Calculated properties

1. CoNiSnSi (P4mm): DFT (LDA) average vF 3.482 10⁵ m/s
2. PdRu3GeSi3 (Pm, monoclinic): SevenNet-l3i5 (machine-learned potential) cell volume per atom 14.3 A^3/atom
3. BaTeF6 (Fdd2, orthorhombic), under uniaxial strain of +1% in the [010] direction: DFT-r2SCAN me* 3.83 m_e
4. WHf3O8 (Cmmm), on the lattice of WTi3O8: DFT-PBE (remark: doubtful) DOS within ~0.4 eV of EF 0.414 states/eV per atom
5. In2GaAlP4 (Cm), -2% biaxial strain in the (001) plane: DFT-r2SCAN cell volume per atom 22.4 A^3/atom
6. CsCl-type LiAu (Pm-3m): LAK (remark: doubtful; without LO-TO splitting) highest Γ-point phonon frequency 257 1/cm
7. BiVC2 (P63mc, hexagonal): PET-OMAD-S+D3(BJ) (machine-learned potential) (remark: doubtful: it relaxed to a cell whose proportions differ from the given one's by over 8%) formation energy from the elements 0.98 eV atom⁻¹
8. Rb4CuSbBr3 (P-6m2): DFT-PBEsol DOS within ~0.2 eV of EF 0.294 states/eV per atom
9. ordered PtPdGe0.5Si1.5 (Pm, monoclinic): DFT-PBE cell volume per atom 15.6 A^3/atom
10. ordered Al0.25Ga0.75Sb (P-43m, cubic), under uniaxial strain of -1.2% in the [111] direction: DFT-PBE cell parameter a 6.205 angstrom, mass per unit volume 5.027 g cm⁻³, mean nearest-neighbour (NN) spacing 2.676 angstrom, shortest center-to-vertex distance in the Sb coordination polyhedron 2.675 angstrom, largest Sb–ligand distance in the first coordination shell 2.692 angstrom, average lateral strain 0.268 %
11. ordered Ge0.25Si0.75O2 (C2, monoclinic): GW (G₀W₀@PBE) calculated VBM–CBM gap 8.08 eV
12. ordered PbHf0.5Ti0.5O3 (R3m, rhombohedral): DFT-PBE reciprocal of the direction-averaged inverse hole effective mass 0.570 m_e, relative total energy (Pmm2 phase taken as zero) 7.72 meV/atom